First-principles data

At the r²SCAN level, NiAlGe [P4/nmm] shows a mean Ni Bader volume of 14.8 Å^3, a mean Al Bader volume of 7.0 Å^3 and a mean Ge Bader volume of 21.1 Å^3.
According to r2SCAN+rVV10, CuAuI2 [Pm] has an electron band mass of 0.26 m0.
At the r²SCAN level, orthorhombic Ba2Pt8Ge [Amm2] shows a calculated energy gap of 0.0 eV.
At the r²SCAN level, hexagonal Ca3Mg2Au3 [P63/mcm] shows a product of resistivity and electron mean free path along the least favourable axis of 18.9 ×10⁻¹⁶ Ω m².